Calculated properties

Sn3S4Se2, neutral Se-on-Sn antisite (next to 5 S and 1 Se) in a sheet, 27-atom cell; r2SCAN; ionization potential: 6.50 eV